Computed values

Q: What does RPBE ΔSCF on r2SCAN+rVV10 geometries give for a surface Ru atom (bonded to H and 9 Ru; level with the adsorbate-free surface's top heavy atom; one of 4 alike) beside reacted SiH3Cl (split into ClSi (on Ru) and 3 × H (on Ru)) on bare Ru(0001) (coverage 0.99 per nm²) (remark: its lab check passed, but had no case like this; other products may be lower)?
A: The Ru 3d5/2 core-level binding energy relative to E$_{F}$ (calibrated against one experimental peak) is 279.70 eV and the ruthenium 3d5/2 core-electron binding energy shift (ΔCEBE) from the same level in the substrate is -0.30 eV.

Q: What does RPBE ΔSCF on r2SCAN+rVV10 geometries give for a surface Ru atom (bonded to H, 6 Al and 4 Ru; level with the adsorbate-free surface's top heavy atom) beside reacted Si(OEt)4 (split into C6H15O3Si (on Al and Ru) and C2H5O (on Al and Ru)) on clean RuAl(110) (at a coverage of 1.00/nm²) (remark: its lab check passed, but had no case like this; its calibration, in a metal, may not carry over; other products may be lower)?
A: The Ru 3d5/2 core-level binding energy relative to E$_{F}$ (calibrated against one experimental peak) is 278.48 eV.